RhSi(100) on an YOF(0001) substrate, fit 2 / r2SCAN+rVV10 with HSE06 band edges (remark: this method failed a lab check: a barrier's change between two metals on one substrate) / electron barrier: 2.92 eV / hole barrier: 3.74 eV
W(110) on a Ta-terminated Ta$_{2}$AlC(0001) substrate / r2SCAN+rVV10 / work of separation: 6.06 J/m² / work of adhesion (at most twice the metal's surface energy): 6.06 J/m² / contact angle: 56.6 degrees / spacing: 2.42 Å
Ta(111) on a rhombohedral InSe(0001) substrate / r2SCAN+rVV10 with HSE06 band edges (remark: this method failed a lab check: a barrier's change between two metals on one substrate) / electron barrier: 0.684 eV / hole barrier: 0.440 eV
MnF$_{2}$(110)/SbI$_{3}$(10$\bar{1}$1) stack / r2SCAN+rVV10 with HSE06 band edges / valence offset (film less substrate): -0.751 eV / conduction offset (film less substrate): 1.88 eV
Ruddlesden-Popper barium orthostannate / r²SCAN / density: 6.60 g/cm³ / energy above competing phases: -30 meV/atom / cohesive energy: 5.28 eV/atom; vs measured: Ba2SnO4 (I4/mmm): density = 6.4 g/cm³ (nanostructure, experimental, nanocrystalline powder, hydrostatic in toluene)
LaRh$_{2}$(100) on an AlGa$_{3}$N$_{4}$(010) [wurtzite (11-20)] substrate / r2SCAN+rVV10 with HSE06 band edges (remark: this method failed a lab check: a barrier's change between two metals on one substrate) / electron barrier: 1.68 eV / hole barrier: 2.06 eV
Cmcm DyCl3(001) on Cmcm MgTi2O5(023) / r2SCAN+rVV10 / work of separation: 0.455 J/m² / shortest distance across: 2.36 Å / interface dipole: 1.16 eV
GaNO$_{2}$Zn$_{2}$ (Cmc2$_{1}$) / r²SCAN / work of adhesion to Ag(111) by r2SCAN: 0.65 J/m² / energy of the interface with Ag(111) by r2SCAN: 1.20 J/m² / wetting ratio with Ag(111) by r2SCAN: 0.36